DFT results

With HSE06+D3(BJ), we obtain for I2Mg2Se (space group No. 164) (lattice parameters set to Mg2SeBr2 values) a theoretical band gap of 3.14 eV.

With HSE06, we obtain for Cd2SSe (space group No. 160) (under biaxial strain of -1.5% in the (0001) plane) a theoretical band gap of 1.62 eV.

Calculations on AgAsO4Zn (space group No. 82) (under biaxial strain of -0.75% in the (001) plane) with HISS yield a theoretical band gap of 3.68 eV.

With evGW@r2SCAN, we obtain for Mo3Te8W (space group No. 44) (under biaxial strain of +3% in the (010) plane) a theoretical band gap of 0.87 eV.

Calculations on CdAs2 (space group I4122) (at 1.5 GPa) with HSE06@PBE yield a theoretical band gap of 0.86 eV. Measurements on CdAs2 (I4122) at ambient pressure find a band gap of 1.0 eV (298 K).

Calculations on O3SrTi (space group No. 11) (+3% [001] uniaxial strain) with HSE06 yield a theoretical band gap of 5.69 eV. Measurements on unstrained O3SrTi (cubic perovskite, Pm-3m) find a band gap of 3.2 eV.

With HSE06, we obtain for Co5Li (space group No. 123) a theoretical band gap of 0.00 eV.

With rSCAN, we obtain for CdMg3O4 (space group No. 25) (lattice parameters set to Mg3ZnO4 values) a theoretical band gap of 1.63 eV.

With HSE03, we obtain for AlCl6LiTl2 (space group No. 225) a theoretical band gap of 5.07 eV.

Calculations on stannite Cu2HgSnSe4 (space group I-42m) (+4.5% shear strain between [001] and [110]) with MS2 yield a theoretical band gap of 0.00 eV. Experiment gives unstrained Cu2HgSnSe4 (tetragonal, I-42m) a band gap of 0.17 eV.

Calculations on CsSScTe (space group No. 160) with TM yield a theoretical band gap of 0.63 eV.

Calculations on I4MnRb2 (space group No. 139) (under biaxial strain of -2.25% in the (001) plane) with HSE06 yield a theoretical band gap of 3.57 eV.

With HSE06, we obtain for OTl2 (space group No. 164) (lattice parameters set to Cs2O values) a theoretical band gap of 1.03 eV.

With HSE03, we obtain for GeSi3Ti4Y4 (space group No. 107) a theoretical band gap of 0.00 eV.

Calculations on BaBiO6Pt (space group No. 149) (+1% [11-20] uniaxial strain, lateral dimensions fixed) with r²SCAN yield a theoretical band gap of 0.00 eV.

Calculations on InScSe3Zn (space group No. 63) (under biaxial strain of -1% in the (010) plane) with r2SCAN+rVV10 yield a theoretical band gap of 1.32 eV.

Calculations on S4TeZn5 (space group No. 160) with vdW-DF2 yield a theoretical band gap of 0.00 eV.

Calculations on CdPb3Te4 (space group No. 12) with optB86b-vdW yield a theoretical band gap of 0.35 eV.

With HSE06, we obtain for I4In2Sr (space group No. 12) (at 2 GPa) a theoretical band gap of 2.74 eV.

With r²SCAN, we obtain for CsHIRb3Te (space group No. 44) a theoretical band gap of 2.54 eV.

With B3LYP, we obtain for As2Bi4Se3 (space group No. 164) (-3% [1-100] uniaxial strain) a theoretical band gap of 0.96 eV.

Calculations on BiI6In2Li (space group No. 146) with GGA-PBEsol yield a theoretical band gap of 1.34 eV.

With HISS, we obtain for AsIn3Te4Zn (space group No. 1) (lattice parameters set to ZnIn3AsSe4 values) a theoretical band gap of 1.93 eV.

Calculations on B2NP (space group No. 115) (at 2 GPa) with DD-RSH-CAM yield a theoretical band gap of 2.15 eV.